Computed values

ScAlO3(11-20) slab (R3c), 10.2 Å thick; GGA-PBEsol (remark: doubtful: it includes the strain energy of another functional's geometry); surface energy: 1.67 J/m²
carobbiite (KF), (110) facet, 3.8 Å thick; GGA-PBEsol; valence band maximum below the vacuum level: 5.86 eV [experiment: KF (Fm-3m): ionisation energy = 10.44 eV (photoelectric threshold)]
InGaAs2 (P-4m2), neutral In vacancy (site 1 of 2), 24-atom cell, from the pure elements; MACE-MPA-0+D3(BJ) (machine-learned potential); E_form: 2.40 eV
RhIrO4 (Cmmm); GGA-PBEsol; K0: 281 GPa
Ge2Si (P3m1), neutral antisite Si on the Ge sublattice (site 3 of 8), 36-site supercell; GGA-PBE; average outward displacement of the defect's nearest neighbors: -0.044 Å; maximum host-atom displacement: 0.048 Å
Mg3ZnO4 (Pm-3m); GGA-PBE; K0: 156 GPa
α-PbO (P4/nmm), 2D slab, 2 ML; HSE06@PBE; valence band maximum below the vacuum level: 5.00 eV
CsRbPtCl6 (F-43m); GGA-PBE; K0: 10 GPa
Au5CuSn6 (C2/m), Ag incorporated on the Au sublattice (site 1 of 3), substitution level 1/15; GGA-PBEsol; a-axis length: 13.15 Å; cell length b: 4.315 Å; lattice parameter c: 9.201 Å; average distance from the dopant site to its 8 nearest neighbors: 2.820 Å; relative variation of the volume per atom: 0.008 %
AlInN2 (P4/mmm); revPBE (remark: doubtful: it includes the strain energy of another functional's geometry); excess enthalpy over a mechanical mixture of Fm-3m AlN and Fm-3m InN: 324.2 meV atom⁻¹
MgCdZn6O8 (Pm); r2SCAN meta-GGA; density: 5.505 g/cm³; average nearest-neighbour interatomic distance: 1.983 Å; a-axis length: 5.702 Å; cell length b: 3.277 Å; lattice parameter c: 10.61 Å; conventional unit cell angle β: 90.07 °
AlAsS2Se2 (P-4); HSE06@PBE; calculated largest Eg near the Fermi energy: 1.937 eV; calculated HOMO-LUMO gap: 1.937 eV